Calculations on ScZrFeCu in F-43m with DFT-r2SCAN yield a stiffness coefficient c11 of 157 GPa, a stiffness coefficient c12 of 74.2 GPa and a stiffness coefficient c44 of 45.1 GPa.
With r²SCAN+rVV10, we obtain for C₅H₅BrN₂ in P2₁/c a stiffness coefficient c11 of 28.5 GPa, a stiffness coefficient c12 of 6.8 GPa, a stiffness coefficient c13 of 7.9 GPa, a stiffness coefficient c22 of 13.9 GPa, a stiffness coefficient c23 of 10.7 GPa and a stiffness coefficient c33 of 18.6 GPa.
Calculations on ordered TiMnFeGa₀.₅Al₀.₅ in P-4m2 with DFT-r2SCAN yield a stiffness coefficient c11 of 214 GPa, a stiffness coefficient c12 of 23.9 GPa, a stiffness coefficient c13 of 86.7 GPa, a stiffness coefficient c33 of 153 GPa, a stiffness coefficient c44 of 97.6 GPa and a stiffness coefficient c66 of 35.8 GPa.
Calculations on VCr₂B₆ in P6/mmm with DFT-r2SCAN yield a stiffness coefficient c11 of 657 GPa, a stiffness coefficient c12 of 105 GPa, a stiffness coefficient c13 of 80.8 GPa, a stiffness coefficient c33 of 444 GPa and a stiffness coefficient c44 of 179 GPa.
With DFT-r2SCAN, we obtain for WCo6Al5 in Cmmm a stiffness coefficient c44 of 139 GPa, a stiffness coefficient c55 of 148 GPa and a stiffness coefficient c66 of 82.7 GPa.
With DFT-r2SCAN, we obtain for Pd₃PtAu₂ in Cmmm a stiffness coefficient c44 of 84.3 GPa, a stiffness coefficient c55 of 76.1 GPa and a stiffness coefficient c66 of 47.5 GPa.
Calculations on Ba₂Mg₃Ge₄ in C2/m with DFT-r2SCAN yield a stiffness coefficient c11 of 78.6 GPa, a stiffness coefficient c12 of 25.3 GPa, a stiffness coefficient c13 of 25.1 GPa, a stiffness coefficient c22 of 102 GPa, a stiffness coefficient c23 of 20.9 GPa and a stiffness coefficient c33 of 104 GPa.
With r²SCAN+rVV10, we obtain for Cs₂RbAlSb₂ in Ibam a stiffness coefficient c44 of 5.2 GPa, a stiffness coefficient c55 of 11.6 GPa and a stiffness coefficient c66 of 4.7 GPa.
With r²SCAN+rVV10, we obtain for vacancy-ordered double perovskite Cs₂HfI₆ a stiffness coefficient c11 of 20.5 GPa, a stiffness coefficient c12 of 10.6 GPa and a stiffness coefficient c44 of 10.4 GPa.
Calculations on CaLaPd2Ge4 in Amm2 with DFT-r2SCAN yield a stiffness coefficient c44 of 29.1 GPa, a stiffness coefficient c55 of 41.3 GPa and a stiffness coefficient c66 of 33.6 GPa.
Calculations on VCrB₄ in Immm with DFT-r2SCAN yield a stiffness coefficient c11 of 641 GPa, a stiffness coefficient c12 of 101 GPa, a stiffness coefficient c13 of 118 GPa, a stiffness coefficient c22 of 642 GPa, a stiffness coefficient c23 of 77.7 GPa and a stiffness coefficient c33 of 329 GPa.
Calculations on Tb2B2C3 in Cmmm with DFT-r2SCAN (remark: elastically unstable) yield a stiffness coefficient c11 of 294 GPa, a stiffness coefficient c12 of -4.8 GPa, a stiffness coefficient c13 of 104 GPa, a stiffness coefficient c22 of 650 GPa, a stiffness coefficient c23 of 27.5 GPa and a stiffness coefficient c33 of 277 GPa.
With DFT-r2SCAN, we obtain for Mg₈InGa₂ in P-1 a stiffness coefficient c11 of 74.0 GPa, a stiffness coefficient c12 of 31.7 GPa, a stiffness coefficient c13 of 31.9 GPa, a stiffness coefficient c22 of 72.2 GPa, a stiffness coefficient c23 of 32.1 GPa and a stiffness coefficient c33 of 73.2 GPa.
With DFT-r2SCAN, we obtain for Zr4Mn2In5 in P2/m a stiffness coefficient c44 of 65.4 GPa, a stiffness coefficient c55 of 45.7 GPa, a stiffness coefficient c66 of 68.7 GPa, a stiffness coefficient c15 of -14.0 GPa, a stiffness coefficient c25 of -2.5 GPa and a stiffness coefficient c35 of 4.6 GPa.
With r²SCAN+rVV10, we obtain for NO3Br in P212121 a stiffness coefficient c44 of 3.3 GPa, a stiffness coefficient c55 of 3.8 GPa and a stiffness coefficient c66 of 12.0 GPa.
Calculations on CuZnF4 in C2/c with DFT-r2SCAN yield a stiffness coefficient c44 of 30.3 GPa, a stiffness coefficient c55 of 44.9 GPa, a stiffness coefficient c66 of 18.0 GPa, a stiffness coefficient c15 of -1.4 GPa, a stiffness coefficient c25 of -5.4 GPa and a stiffness coefficient c35 of 3.0 GPa.
Calculations on La₅ZnSe₄ in I4/mmm with r²SCAN+rVV10 yield a stiffness coefficient c11 of 98.6 GPa, a stiffness coefficient c12 of 88.0 GPa, a stiffness coefficient c13 of 20.6 GPa, a stiffness coefficient c33 of 155 GPa, a stiffness coefficient c44 of 19.1 GPa and a stiffness coefficient c66 of 72.7 GPa.
Calculations on Rh₃In₂Se₂ in R-3m with DFT-r2SCAN yield a stiffness coefficient c11 of 193 GPa, a stiffness coefficient c12 of 73.2 GPa, a stiffness coefficient c13 of 64.3 GPa, a stiffness coefficient c33 of 167 GPa, a stiffness coefficient c44 of 43.9 GPa and a stiffness coefficient c14 of -14.6 GPa.
With r²SCAN+rVV10, we obtain for La₄GaTe₃ in P2/c a stiffness coefficient c46 of 20.4 GPa.
With DFT-r2SCAN, we obtain for Sr₃Zn₂Sn₂ in Immm a stiffness coefficient c11 of 98.8 GPa, a stiffness coefficient c12 of 12.8 GPa, a stiffness coefficient c13 of 19.0 GPa, a stiffness coefficient c22 of 68.3 GPa, a stiffness coefficient c23 of 22.2 GPa and a stiffness coefficient c33 of 70.6 GPa.
With DFT-r2SCAN, we obtain for W₂Al₃Ge in P1 a stiffness coefficient c45 of 1.7 GPa, a stiffness coefficient c46 of -5.4 GPa and a stiffness coefficient c56 of 1.3 GPa.
With DFT-r2SCAN, we obtain for Cu4Au3Al2 in P-1 a stiffness coefficient c44 of 56.0 GPa, a stiffness coefficient c55 of 16.5 GPa, a stiffness coefficient c66 of 64.8 GPa, a stiffness coefficient c14 of 1.0 GPa, a stiffness coefficient c15 of -21.2 GPa and a stiffness coefficient c16 of 3.9 GPa.
With DFT-r2SCAN, we obtain for EuPtSb in Pnma a stiffness coefficient c11 of 123 GPa, a stiffness coefficient c12 of 50.2 GPa, a stiffness coefficient c13 of 61.5 GPa, a stiffness coefficient c22 of 165 GPa, a stiffness coefficient c23 of 85.0 GPa and a stiffness coefficient c33 of 153 GPa.
Calculations on YCoF6 in C2 with r²SCAN+U yield a stiffness coefficient c46 of -17.0 GPa.